The reaction Hacac → acac* + H* (by O-H scission; Hacac = acetylacetone (enol)) on native oxide of Co metal (wurtzite CoO(0001) model, 5.7 bridging OH groups per nm²) (supercell area 1.40 nm², p_gas = 10 Pa) was studied in transition-state theory on optB88-vdW//r2SCAN+rVV10 (remark: r2SCAN+rVV10 missed its lab check on sticking probabilities; a higher saddle may lie on the way; the product can fall back, so it assumes a further step that takes 1 s; the saddle may be that of another motion; this method nearly closes the oxide's gap), where its common logarithm of the net per-site reaction rate in s⁻¹ at 150 °C, competition from other reactions ignored equals 4.4, its common logarithm of the net per-site reaction rate in s⁻¹ at 250 °C, competition from other reactions ignored equals 2.4, its common logarithm of the net per-site reaction rate in s⁻¹ at 350 °C, competition from other reactions ignored equals -0.2 and its common logarithm of the net per-site reaction rate in s⁻¹ at 450 °C, competition from other reactions ignored equals -2.0. Within transition-state theory on optB88-vdW//r2SCAN+rVV10, the reaction SiH4 → SiH3* + H* (opening one of the surface's Si-Si bonds) on Si(110), with one H on each top Si atom (1.25 nm² cell, gas at 10 Pa) (remark: r2SCAN+rVV10 missed its lab check on sticking probabilities; the product can fall back, so it assumes a further step that takes 1 s; with estimated vibrations) is found to have a common logarithm of the net per-site reaction rate in s⁻¹ at 150 °C, competition from other reactions ignored of -26.7, a common logarithm of the net per-site reaction rate in s⁻¹ at 250 °C, competition from other reactions ignored of -21.3, a common logarithm of the net per-site reaction rate in s⁻¹ at 350 °C, competition from other reactions ignored of -19.0 and a common logarithm of the net per-site reaction rate in s⁻¹ at 450 °C, competition from other reactions ignored of -18.0. Within transition-state theory on r2SCAN+rVV10, the reaction MoCl5 → MoCl4* + Cl* at a full inhibitor layer of C6H6 (bound by C6H6 → C6H5* + ½ H2; 2.7 per nm²) on bare W(110) (1.48 nm² cell, gas at 10 Pa) (remark: not checked against measurements; each molecule is taken to wait as the bound ion; from a constrained structure, not a true saddle; the adsorbed precursor is ionized, so this holds only at about one per cell; the inhibitors move aside, over an unknown barrier; the product can fall back, so it assumes a further step that takes 1 s; the rate leaves out the wait in a deeper state, so may be far too fast; the top may be a constrained point on the way into the layer; with estimated vibrations) is found to have a common logarithm of the net per-site reaction rate in s⁻¹ at 250 °C, competition from other reactions ignored of 2.3, a common logarithm of the net per-site reaction rate in s⁻¹ at 400 °C, competition from other reactions ignored of 1.3 and a common logarithm of the net per-site reaction rate in s⁻¹ at 550 °C, competition from other reactions ignored of -1.2. Within transition-state theory on optB88-vdW//r2SCAN+rVV10, the reaction benzotriazole → C6H5N3* (with its ring open) on bare Ru(0001) (1.01 nm² cell, gas at 10 Pa) (remark: r2SCAN+rVV10 missed its lab check on sticking probabilities) is found to have a common logarithm of the net per-site reaction rate in s⁻¹ at 150 °C, competition from other reactions ignored of 4.4, a common logarithm of the net per-site reaction rate in s⁻¹ at 250 °C, competition from other reactions ignored of 4.3, a common logarithm of the net per-site reaction rate in s⁻¹ at 350 °C, competition from other reactions ignored of 4.3 and a common logarithm of the net per-site reaction rate in s⁻¹ at 450 °C, competition from other reactions ignored of 4.3. Within transition-state theory on rev-vdW-DF2//r2SCAN+rVV10, the reaction O-[C3H9Si]* + MoO2Cl2 → O-MoOCl2(O[C3H9Si])* at a full inhibitor layer of (dimethylamino)trimethylsilane (bound by SiMe3(NMe2) + H* → SiC3H9* + C2H7N; 0.7 per nm²) on methylated amorphous SiO2 (a model of SiOCH), with 2.8 Si-CH3 and 1.4 OH per nm² (1.45 nm² cell, gas at 10 Pa) (remark: not checked against measurements; one patch of a glass that a learned potential made; the product can fall back, so it assumes a further step that takes 1 s; the slab may have a lower form; with estimated vibrations) is found to have a common logarithm of the net per-site reaction rate in s⁻¹ at 250 °C, competition from other reactions ignored of -13.0, a common logarithm of the net per-site reaction rate in s⁻¹ at 400 °C, competition from other reactions ignored of -11.6 and a common logarithm of the net per-site reaction rate in s⁻¹ at 550 °C, competition from other reactions ignored of -12.2. Within transition-state theory on ωB97M-V//r2SCAN+rVV10, the reaction O-H* + MoO2Cl2 → O-MoO2Cl* + HCl at a full inhibitor layer of HCOOH (bound by HCOOH + OH* → CHO2* + H2O; 4.5 per nm²), less one molecule per cell, on amorphous Al₂O₃ with 7.2 OH/nm² (supercell area 1.11 nm², p_gas = 10 Pa) (remark: not checked against measurements; an unconfirmed saddle; one patch of a glass that a learned potential made; the slab has a lower form; with estimated vibrations) is found to have a common logarithm of the net per-site reaction rate in s⁻¹ at 250 °C, competition from other reactions ignored of -4.4, a common logarithm of the net per-site reaction rate in s⁻¹ at 400 °C, competition from other reactions ignored of -3.5 and a common logarithm of the net per-site reaction rate in s⁻¹ at 550 °C, competition from other reactions ignored of -2.9. Within transition-state theory on rev-vdW-DF2//r2SCAN+rVV10, the reaction [C5H7O2]* + Hf(NMe2)4 → NMe2* + [C5H7O2]Hf(NMe2)3* (Hf(NMe2)4 = tetrakis(dimethylamido)hafnium) at a full inhibitor layer of acetylacetone (enol) (bound by Hacac + OH* → C5H7O2* + H2O; 2.8 per nm²) on Cu₂O(100) surface bearing 5.6 bridging OH groups per nm², representing the native oxide of copper (supercell area 1.43 nm², p_gas = 10 Pa) (remark: not checked against measurements; a surface atom is drawn up, over an unknown barrier; from a constrained structure, not a true saddle; in the adsorbed product the ligand only bridges to the surface; the product can fall back, so it assumes a further step that takes 1 s; with estimated vibrations) is found to have a common logarithm of the net per-site reaction rate in s⁻¹ at 150 °C, competition from other reactions ignored of -22.9, a common logarithm of the net per-site reaction rate in s⁻¹ at 250 °C, competition from other reactions ignored of -21.1 and a common logarithm of the net per-site reaction rate in s⁻¹ at 350 °C, competition from other reactions ignored of -20.6. Within transition-state theory on optB88-vdW//r2SCAN+rVV10, the reaction MoO2Cl2 → MoO2Cl* + Cl* at a full inhibitor layer of trimethoxy(propyl)silane (bound by Si(nPr)(OMe)3 → SiC6H15O3* + ½ H2; 1.8 per nm²), less one molecule per cell, on clean Pt(111) (supercell area 1.67 nm², p_gas = 10 Pa) (remark: not checked against measurements; an unconfirmed saddle; the product can fall back, so it assumes a further step that takes 1 s; with estimated vibrations) is found to have a common logarithm of the net per-site reaction rate in s⁻¹ at 250 °C, competition from other reactions ignored of 3.6, a common logarithm of the net per-site reaction rate in s⁻¹ at 400 °C, competition from other reactions ignored of 0.9 and a common logarithm of the net per-site reaction rate in s⁻¹ at 550 °C, competition from other reactions ignored of -1.6.